rev-vdW-DF2 run on MoO2I2 adsorbed on Mo(110) precovered with 23.2 B per nm², 1.12 nm² cell (remark: this method missed its lab check on clean surfaces; it may split as it lands; it binds differently on the clean surface) finished: change in adsorption energy from the clean surface (positive if weaker) = 4.68 eV
RPBE//rev-vdW-DF2 run on CO2 adsorbate on a tetragonal MoSi2(112) slab with Si termination and a pre-existing O adlayer of 12.1 atoms nm⁻², lateral cell area: 1.24 nm² (remark: the same calculation in rev-vdW-DF2 missed its lab check on clean surfaces; the surface itself rearranges; the layer has a lower arrangement that the search missed; may include a further rebuilding of the surface; it binds differently on the clean surface) finished: change in adsorption energy from the clean surface (positive if weaker) = 0.21 eV
rev-vdW-DF2 run on NH2 adsorbed on the Ir(111) surface with 1.2 preadsorbed EtCp ligands per nm², lateral cell area: 1.61 nm² (remark: this method missed its lab check on clean surfaces; the clean surface's cell may differ in width) finished: change in adsorption energy from the clean surface (positive if weaker) = 0.21 eV
optB88-vdW//rev-vdW-DF2 run on adsorbed N2H4 on Ru(0001) (cyclopentadienyl precoverage 1.3 nm⁻²), lateral cell area: 1.59 nm² (remark: the same calculation in rev-vdW-DF2 missed its lab check on clean surfaces; the clean surface's cell may differ in width) finished: change in adsorption energy from the clean surface (positive if weaker) = 0.28 eV
RPBE//rev-vdW-DF2 run on Al(C2H5)3 on Al/Ni-terminated NiAl(110) with 6.4 preadsorbed Cl atoms/nm², lateral cell area: 0.94 nm² (remark: the same calculation in rev-vdW-DF2 missed its lab check on clean surfaces; the layer rearranges into a higher form than its reference, and a lower one may exist; it may split as it lands; the search may have missed a lower arrangement of the layer; it binds differently on the clean surface) finished: change in adsorption energy from the clean surface (positive if weaker) = 0.43 eV
rev-vdW-DF2 run on cyclo[CCHCHCHCH] adsorbed on Si-terminated C54-TiSi2(111) precovered with 2.2 Ti(Cp) per nm², lateral cell area: 1.82 nm² (remark: this method missed its lab check on clean surfaces; the surface itself rearranges; the clean surface's cell may differ in width) finished: change in adsorption energy from the clean surface (positive if weaker) = 0.73 eV
r²SCAN+rVV10//rev-vdW-DF2 run on RhCp(CO)2 adsorbed on Rh(111) precovered with 5.7 NH per nm², 1.57 nm² cell (remark: the same calculation in rev-vdW-DF2 missed its lab check on clean surfaces; it may split as it lands; the slab's lower magnetic state isn't used) finished: change in adsorption energy from the clean surface (positive if weaker) = 0.71 eV
r²SCAN+rVV10//rev-vdW-DF2 run on Ni(tmeda)Cl2 adsorbed on Ni/Si-terminated NiSi(111) precovered with 2.6 H per nm², 1.54 nm² cell, tmeda: tetramethylethylenediamine (remark: the same calculation in rev-vdW-DF2 missed its lab check on clean surfaces; an adsorbed state may be short-lived; it may split as it lands; may be bound too weakly, as this method favours another spin; it binds differently on the clean surface) finished: change in adsorption energy from the clean surface (positive if weaker) = 0.45 eV
rev-vdW-DF2 run on Al(CH3)3(ads) on RuAl(100) (Al-term., 6.5 CH3/nm² preadsorbed), lateral cell area: 1.07 nm² (remark: this method missed its lab check on clean surfaces; it binds differently on the clean surface) finished: change in adsorption energy from the clean surface (positive if weaker) = 1.00 eV